{"compound": "zinc-blende SiGe", "system": "Sn_Ge–V_Si complex, an ordered alloy, charge -1, spin 1/2, about Cs symmetry, nucleus: Si with 3 Ge at 2.39 to 2.45 Å and 1 Sn at 2.73 Å, 4.25 Å from the atom with the most spin", "method": "HSE", "remark": "sensitive to the k-mesh; rough, as it's sensitive to the k-mesh; the isotropic part lacks core polarization", "A_iso(²⁹Si) [MHz]": 43.4, "axial component b of the ²⁹Si hyperfine tensor (A∥ = a + 2b) [MHz]": 3.60}
{"compound": "N diffusion along the Σ5 (001) twist grain boundary in fcc Ir", "method": "r²SCAN", "remark": "this method missed its lab check", "segregation energy, E_seg, with respect to the most stable bulk site in Ir (negative for attraction) [eV]": -1.57}